{"formula": "hexagonal La2O3", "case": "oxygen divacancy (V_{O}–V_{O}), +1 charge state, S = 1/2, on a 6-fold coordinated O site (mean O–La distance 2.73 Å) and a 4-fold one (mean O–La distance 2.39 Å), near-Cs symmetry", "xc": "r2SCAN on HSE06 geometries", "net spin on all the La atoms [electrons]": 0.74, "net spin on all the O atoms [electrons]": 0.26}